gas-phase dissociative attachment (e + SiH2(OSiH3) → SiH3O + SiH2⁻) by PBE0-D3(BJ)//ωB97X-D3(BJ) (remark: not checked against measurements) -> 0 K thermochemical threshold energy 3.26 eV
gas-phase dissociative ionization e⁻ + Ru(CO)4(thf) → Ru(CO)4 + THF⁺ + 2 e⁻, thf: tetrahydrofuran by PBE0-D3(BJ)//ωB97X-D3(BJ) (remark: not checked against measurements) -> 0 K thermochemical threshold energy 9.65 eV
dissociative electron capture by gaseous CF3CF2CHF2 to give CF3CF2CHF + F⁻, parent molecule: 1,1,1,2,2,3,3-heptafluoropropane by ωB97M-V//ωB97X-D3(BJ) (remark: not checked against measurements) -> 0 K thermochemical threshold energy 1.66 eV
gas-phase dissociative ionization e⁻ + Hdmamp → CH3C(CH2)(CH3)OH⁺ (rearranged) + NMe2 + 2 e⁻, parent molecule: 1-dimethylamino-2-methyl-2-propanol by ωB97M-V//ωB97X-D3(BJ) -> 0 K thermochemical threshold energy 9.12 eV
gas-phase ion-pair formation e⁻ + WCl5(NCMe) → WCl4(NCMe)⁺ + Cl⁻ + e⁻, NCMe: acetonitrile by PBE0-D3(BJ)//ωB97X-D3(BJ) (remark: not checked against measurements) -> 0 K thermochemical threshold energy 6.38 eV
the gas-phase dissociative ionization e⁻ + SiMe(OMe)3 → Si(OMe)3 + CH3⁺ + 2 e⁻ by B2GP-PLYP-D3(BJ)//ωB97X-D3(BJ) (remark: not checked against measurements) -> 0 K thermochemical threshold energy 13.83 eV
reaction SbFCl(g) + e⁻ → SbF⁻(g) + Cl(g) by r2SCAN-D4//ωB97X-D3(BJ) (remark: not checked against measurements) -> 0 K thermochemical threshold energy 2.16 eV
gas-phase dissociative ionization e⁻ + InCl(OEt) → In(OEt)⁺ + Cl + 2 e⁻ by ωB97M-V//ωB97X-D3(BJ) (remark: not checked against measurements) -> 0 K thermochemical threshold energy 10.22 eV